At the SevenNet-l3i5 (machine-learned potential) level, Li2O (#224) (remark: doubtful: the cell is unstable against strain in DFT) shows a C11 of 43.19 GPa, a C12 of 53.90 GPa and a C44 of 27.22 GPa.

At the rev-vdW-DF2 level, tetragonal PbO shows a C11 of 64.86 GPa, a C12 of 64.85 GPa, a C13 of 15.38 GPa, a C33 of 19.03 GPa and a C44 of 16.71 GPa.

At the rigid-ion Morse (force field) level, BaFe2SnO6 (#123) shows a C11 of 208.0 GPa, a C12 of 181.8 GPa, a C13 of 95.49 GPa, a C33 of 297.4 GPa and a C44 of -127.1 GPa.

According to PET-OMAD-S+D3(BJ) (machine-learned potential), rutile (TiO2) has a C11 of 174.7 GPa, a C12 of 296.2 GPa, a C13 of 161.7 GPa, a C33 of 483.6 GPa and a C44 of 119.3 GPa. In the lab, it shows a C11 of 271.4 GPa (rutile, single crystal, 298 K, adiabatic), a C12 of 178 GPa (rutile, single crystal, 298 K, adiabatic), a C13 of 149 GPa (rutile, single crystal, 293 K), a C33 of 480 GPa (rutile, 298 K) and a C44 of 125 GPa (rutile, single crystal, 293 K).

At the revPBE level, Bi3AlN4 (#215) (remark: doubtful: the cell is unstable against strain in DFT) shows a C11 of 101.0 GPa, a C12 of 85.79 GPa and a C44 of -59.67 GPa.

According to SevenNet-l3i5 (machine-learned potential), CoPt (#221) (remark: doubtful: the cell is unstable against strain in DFT) has a C11 of 153.0 GPa, a C12 of 233.9 GPa and a C44 of 152.9 GPa.

At the SevenNet-0 (machine-learned potential) level, RuPdGe (P4/nmm) shows a C11 of 167.4 GPa, a C12 of 164.2 GPa, a C13 of 150.7 GPa, a C33 of 272.6 GPa and a C44 of -63.08 GPa.

At the DFT (r2SCAN) level, cuprite-structure Ag2O shows a C11 of 83.50 GPa, a C12 of 82.81 GPa and a C44 of -1.58 GPa.